Pd4As in P-421c, (001) surface, 8.5 Å film | HSEsol (remark: doubtful: it includes the strain energy of another functional's geometry) | surface energy σ: 1.7 J/m²
Y5PdIn4 in P4/mmm, (110) surface, 7.4 Å film | DFT (PBEsol) | surface energy σ: 1.1 J/m²
tetragonal CaRuRhAs$_{2}$ (100) surface in I-4m2, 4.1 Å film | r2SCAN meta-GGA | surface energy σ: 1.3 J/m²
tetragonal Rb$_{2}$NiCl$_{5}$ (100) surface in I4mm, 17.6 Å film | DFT-LDA (remark: doubtful: it includes the strain energy of another functional's geometry) | surface energy σ: 0.2 J/m²
rhombohedral ordered Ba$_{0.8}$Ca$_{0.2}$Te (11-20) surface in R-3m, 4.8 Å film | r²SCAN+SOC (remark: doubtful: it includes the strain energy of another functional's geometry) | surface energy σ: 0.5 J/m²
trigonal LiLuSTe (11-20) surface in P3m1, 6.1 Å film | DFT-LDA (remark: doubtful: it includes the strain energy of another functional's geometry) | surface energy σ: 0.8 J/m²
monoclinic ordered Sc$_{0.25}$In$_{0.25}$Al$_{0.5}$N (010) surface in C2/m, 7.6 Å film | r2SCAN meta-GGA | surface energy σ: 2.5 J/m²
CaVGe3 in P63/mmc, (11-20) surface, 12.3 Å film | SevenNet-0 (machine-learned potential) | surface energy σ: 1.0 J/m²
trigonal BaMnP$_{2}$Se$_{8}$ (10-10) surface in P-3, 10.5 Å film | r²SCAN+rVV10 (remark: doubtful: it includes the strain energy of another functional's geometry) | surface energy σ: 0.3 J/m²
hexagonal Pt$_{3}$Al$_{2}$ (0001) surface in P6$_{3}$/mmc, 19.4 Å film | r2SCAN meta-GGA | surface energy σ: 1.2 J/m²
cubic LiZrRhSn (110) surface in F-43m, 4.5 Å film | DFT (PBEsol) | surface energy σ: 1.6 J/m²
hexagonal Ti$_{2}$CSb (11-20) surface in P6$_{3}$/mmc, 8.0 Å film | SOGGA (remark: doubtful: it includes the strain energy of another functional's geometry) | surface energy σ: 2.1 J/m²
Rb2MgCl2Br2 in I4/mmm, (001) surface, 8.4 Å film | PBEsol+D3(BJ) (remark: doubtful: it includes the strain energy of another functional's geometry) | surface energy σ: 0.3 J/m²
Zn2ZrF8 in C2/m, (100) surface, 9.4 Å film | DFT (PBEsol) | surface energy σ: 0.3 J/m²
rhombohedral ZnSn$_{2}$Bi (11-20) surface in R3m, 8.7 Å film | r2SCAN meta-GGA | surface energy σ: 0.4 J/m²
MgZn2SSe2 in P3m1, (11-20) surface, 6.0 Å film | r2SCAN meta-GGA | surface energy σ: 0.5 J/m²